Computed values

| compound | system | functional | remark | result |
|---|---|---|---|---|
| hydroxylated monoclinic-phase HfO2 (001), bridging OH density 7.6 per nm² | ordered monolayer of the aminosilane C12H29NSi (O-H* + R-SiMe2(NMe2) → O-SiMe2R* + HNMe2, R = octyl), surface density 2.53 molecules per nm², 2 in each cell | BEEF-vdW on rev-vdW-DF2 geometries | this kind of calculation missed its lab check; such changes were mostly too negative | work function shift ΔΦ on coating (vacuum-level step, excluding band bending) -0.33 eV |
| pristine Rh(111) | ordered monolayer of the phosphonic acid C4H11O3P (R-PO(OH)2 → RPO3H* + ½ H2, R = butyl), surface density 4.6 molecules per nm², 2 in each cell | rev-vdW-DF2 | this kind of calculation missed its lab check; such changes were mostly too negative | work-function modification Δϕ due to the coating -1.56 eV |
| bare WC(0001), ending in W | ordered monolayer of the thiol C8H18S (R-SH → RS* + ½ H2, R = octyl), surface density 4.55 molecules per nm², 1 in each cell | BEEF-vdW on rev-vdW-DF2 geometries | this kind of calculation missed its lab check; such changes were mostly too negative | work-function modification Δϕ due to the coating -2.21 eV |
| bare Cu(111) | ordered monolayer of the alcohol C10H5F17O (R-OH → RO* + ½ H2, R = 1H,1H,2H,2H-perfluorodecyl), 3.04 molecules per nm², 1 per cell | r2SCAN+rVV10 on rev-vdW-DF2 geometries | this kind of calculation missed its lab check; such changes were mostly too negative | work-function modification Δϕ due to the coating -0.22 eV |
| uncovered β-Ga2O3 (010) surface | ordered monolayer of the amine C18H39N (R-NH2 → RNH2*, R = octadecyl), surface density 1.46 molecules per nm², 1 in each cell | r2SCAN+rVV10 on rev-vdW-DF2 geometries | this kind of calculation missed its lab check; such changes were mostly too negative | work function shift ΔΦ on coating (vacuum-level step, excluding band bending) -1.01 eV |
| bare anatase TiO2(101) | ordered monolayer of the alcohol C10H5F17O (R-OH → RO* + H*, R = 1H,1H,2H,2H-perfluorodecyl, H* on a surface anion), 2.58 molecules per nm², 1 per cell | BEEF-vdW on rev-vdW-DF2 geometries | this kind of calculation missed its lab check; such changes were mostly too negative; protons moved, so the layer isn't quite the equation's product | work function shift ΔΦ on coating (vacuum-level step, excluding band bending) -0.92 eV |
| pristine Ir(111) | ordered monolayer of the carboxylic acid C13H23F3O2 (R-COOH → RCOO* + ½ H2, R = 12,12,12-trifluorododecyl), surface density 4.49 molecules per nm², 2 in each cell | r2SCAN+rVV10 on rev-vdW-DF2 geometries | this kind of calculation missed its lab check; such changes were mostly too negative | work-function modification Δϕ due to the coating -0.17 eV |
| pristine Ag(111) | ordered monolayer of the amine C4H11N (R-NH2 → RNH2*, R = butyl), surface density 4.63 molecules per nm², 1 in each cell | rev-vdW-DF2 | this kind of calculation missed its lab check; such changes were mostly too negative | work-function modification Δϕ due to the coating -2.36 eV |
| adsorbate-free RuAl(110) | ordered monolayer of the phosphonic acid C6H6F9O3P (R-PO(OH)2 → RPO3H* + ½ H2, R = 1H,1H,2H,2H-perfluorohexyl), surface density 3.19 molecules per nm², 2 in each cell | rev-vdW-DF2 | this kind of calculation missed its lab check; r2SCAN+rVV10's magnetism here may be an artefact; such changes were mostly too negative | work-function modification Δϕ due to the coating -0.21 eV |
| bare (001)-oriented monoclinic WO3 surface | ordered monolayer of the carboxylic acid C12H22O2 (R-COOH → RCOO* + H*, R = undec-10-enyl, H* on a surface anion), surface density 3.69 molecules per nm², 2 in each cell | r2SCAN+rVV10 on rev-vdW-DF2 geometries | this kind of calculation missed its lab check; such changes were mostly too negative; protons moved, so the layer isn't quite the equation's product | work function shift ΔΦ on coating (vacuum-level step, excluding band bending) -1.55 eV |
| bare θ-TaN(0001), Ta termination | ordered monolayer of the amine C8H19N (R-NH2 → RNH2*, R = octyl), surface density 4.48 molecules per nm², 1 in each cell | rev-vdW-DF2 | this kind of calculation missed its lab check; such changes were mostly too negative | work-function modification Δϕ due to the coating -2.83 eV |
| pristine Al(111) | ordered monolayer of the carboxylic acid C9H18O2 (R-COOH → RCOO* + ½ H2, R = octyl), surface density 3.63 molecules per nm², 1 in each cell | rev-vdW-DF2 | this kind of calculation missed its lab check; such changes were mostly too negative; a thicker slab binds a little more weakly | work-function modification Δϕ due to the coating -1.49 eV |